Computed values

With r2SCAN, we obtain for interstitial Fe in ZnBeGe2N4 (I-4) (remark: with the framework broken) a binding energy of a single interstitial Fe atom of -5.36 eV. Calculations on interstitial Fe in ThMg15 (P-6m2) with r2SCAN (remark: for that concentration alone, with the framework broken) yield a binding energy of a single interstitial Fe atom of -1.39 eV.